Simulation summary

* ZnMoNb2 (P4/mmm, #123), (110) slab, 11.5 Å slab: TASK average DOS within approximately ±0.2 eV of the Fermi level 0.654 states/eV per atom
* tetragonal scheelite bismuth vanadate (I4_1/a, #88), (101) slab, 4.7 Å slab: HLE16 E_vac − E_VBM 8.1 eV
* Pt19Ir2Rh15 (Cm, #8), middle dopant pair: r2SCAN lattice constant a 11.64 Å, length of lattice vector b 11.60 Å, c lattice constant 8.688 Å, minimum distance between the two iridium atoms 3.860 Å
* Tl2BeGeTe4 (I-42m, #121), (001) slab, 6.5 Å slab: PBEsol E_vac − E_VBM 4.6 eV